First-principles data

formula	method	remark	density ρ [g/cc]	Young's modulus [GPa]	mean cationic coordination number ⟨CN⟩	avg. bond length [Å]	energy of formation [eV/atom]
70.8SnO2·12.4Ga2O3·16.9ZnO glass	r2SCAN+rVV10	a learned potential made the glass	6.264	121.824	5.470	2.030	-1.777